ordered Ba₀.₇₅Ca₀.₂₅F₂ (#139); RS-DDH; calculated width of the largest electronic gap close to EF: 10.79 eV; calculated occupied-unoccupied gap: 10.79 eV
2H-SnS₂, nickel substitutional on tin, 1 in every 9 substituted; HSE06; calculated width of the largest electronic gap close to EF: 1.660 eV; calculated occupied-unoccupied gap: 1.660 eV [measured: SnS2 (P-3m1): band gap = 2.1 eV (n-type)]